Computed values

Crystal & Space group & Case & expt. & Method & Remark & EA [eV] \\
\hline
ordered GeS₀.₅Se₀.₅ & Pmc2₁ & 2D sheet, layer count 1 & - & HSE06@PBE & - & 3.08 \\
Rb4IrAuC4 & P-3m1 & (11-20) surface, 8.3 Å film & - & PBE & - & 1.96 \\
ordered In₀.₅Al₀.₅P & Pmn2₁ & (100) surface plane, thickness t = 6.0 Å & - & PBE & - & 4.21 \\
Pb₃Sn₂SeTe₄ & I4mm & (100) surface plane, thickness t = 8.9 Å & - & r²SCAN & - & 3.98 \\
cesium magnesium trichloride & - & film, in (112̄0) orientation,, thickness: approx. 7 Å, indexing: ordered cell & - & r²SCAN & - & 1.49 \\
In₂AlSb₃ & P3m1 & (112̄0) surface plane, thickness t = 4.5 Å & - & HSE06@PBE & - & 3.47 \\
ordered Sn₀.₅Ge₀.₅ & P2₁/m & (010) surface plane, 8.8 Å thick hydrogen-passivated film & - & LDA & - & 4.05 \\
hexagonal yttria & P3̄m1 & (112̄0) surface plane, thickness t = 5.5 Å & Y2O3 (Ia-3): electron affinity 1.84 eV & LDA & - & 2.06 \\
WZ indium(III) phosphide & - & (101̄0) surface plane, thickness t = 3.6 Å & InP (cubic, F-43m): electron affinity 4.4 eV & HSE03 & - & 3.35 \\
SrPbPI & R3m & 2D sheet, layer count 1 & - & r²SCAN+rVV10 & doubtful & 5.00 \\
Ga2PSb & P3m1 & (11-20) surface, 8.1 Å film & - & PBE & - & 3.68 \\
Sb2Te3 & R-3m & sheet, 3 layers & - & r²SCAN & - & 4.25 \\